Simulation summary

crystal	case	functional	remark	result
GaN	silicon-for-gallium substitution neighboring a nitrogen monovacancy (SiGa–VN), M_tot = 1 μ_B at q = +3, M_tot = 0 μ_B at q = +2, metastable state at q = +3	r²SCAN + one-dimensional multiphonon theory with HSE06 coupling	one charge is never the lowest (negative U); the pair isn't bound at some charges; one charge would lose its carrier to a band; from an extrapolated curve; other routes probably dominate; such values missed their lab check badly, and real capture can be far faster	electron capture cross section by direct multiphonon emission at room temperature for the defect in charge state +3 4e-23 cm²
m-HfO2	palladium-for-hafnium substitution (PdHf), M_tot = 1 μ_B at q = -1, M_tot = 0 μ_B at q = -2, metastable state at q = -2	HSE06 + one-dimensional multiphonon theory	a lower electronic state was found; such values missed their lab check badly, and real capture can be far faster	electron capture cross section by direct multiphonon emission at room temperature for the defect in charge state -1 7e-22 cm²; electron capture cross section by direct multiphonon emission at 150 K for the defect in charge state -1 3.6e-23 cm²; electron capture cross section by direct multiphonon emission at 450 K for the defect in charge state -1 6.2e-21 cm²; electron trapping coefficient at room temperature via direct multiphonon emission, trap charge state -1 prior to capture 6.6e-15 cm³/s; activation energy of the electron capture cross-section near 300 K, charge state -1 0.13 eV